compound; space group; system; method; result
Ca3Pd15Sb2; P4/mmm, tetragonal; H_i center; r2SCAN; "binding energy of one added H atom 0.57 eV; volume that one added H atom takes up 2.7 Å³; change of the cell's net moment with one H atom added 0.00 μB"
Np2NiB2N2; P-4m2, tetragonal; -; r2SCAN; "largest atomic moment 3.14 μB; magnetisation 0.00 T; size of the spin polarisation at Fermi level 0.0 %; lead of parallel spins over the best other order -49 meV per magnetic atom"